According to r²SCAN, an added Na atom in a-TiB2 (relaxed from the largest voids, site-averaged) (remark: a learned potential made the glass) has a Bader partial charge of sodium at rest, not at the saddle point of 0.77 e, a V_Bader(Na) at the energy minimum of 6.9 Å³, an atomic magnetic moment of Na at a local energy minimum of 0 Bohr magnetons and a relaxed NN distance around Na of 2.34 Å. According to r²SCAN, Na on Ca's site next to O on F's site in CaF2 (space group Fm-3m) (charge +2, atom: Na with 5 F at 2.12 to 2.56 Å and 1 O at 2.27 Å, part of the defect) (remark: HSE06 may give another structure) has a Na Bader charge q (ground state) of 0.88 e. According to r2SCAN+rVV10, one Na adatom on freestanding perfect 1H-WSe2 monolayer with the in-plane lattice expanded by 2% biaxially (adatom at its binding site) has a q_Bader(Na) of 0.90 e and a shortest Na-Se distance of 2.86 Å. At the r²SCAN level, Na_Cu–Zn_Cu in cuprite (Cu2O) (charge +1, atom: Na with 2 O at 2.11 to 2.12 Å, part of the defect) shows a Na Bader charge q (ground state) of 0.84 e.